First-principles data

[WC] GaMgPd (I4mm), (100) face, 6.5 Å thick film (remark: doubtful): electronic density of states near the Fermi level (within about 0.2 eV) = 0.363 states/eV per atom
[HSE06 hybrid DFT] Cl6Li2Os (R-3), 2D sheet, 1-layer: E_vac − E_VBM = 7.17 eV